Simulation summary

r²SCAN predicts that Zr on Hf's site next to interstitial H in monoclinic HfO2 (P21/c) (net spin 1 μB at charge 0 and 0 μB at charge -1, in a metastable form at charge -1) (remark: one charge is never the lowest (negative U); one charge would lose its carrier to a band; such energies were too low in their lab check) has a vertical photoionization energy (electron release from charge -1) of 0.54 eV.